Calculated properties

At the PET-OMat-S (machine-learned potential) level, MgBaO₂ in Pnma shows a bulk elastic modulus of 84 GPa.
At the PET-OMat-S (machine-learned potential) level, Ti₂Zr₃TaN₆ in P3̄m1 shows a bulk elastic modulus of 260 GPa.
At the PET-OMAD-S (machine-learned potential) level, InZnSrGe₂ in Imm2 shows a bulk elastic modulus of 52 GPa.
At the PET-OMAD-S (machine-learned potential) level, Ti6AlSn in P4/mmm shows a bulk elastic modulus of 106 GPa.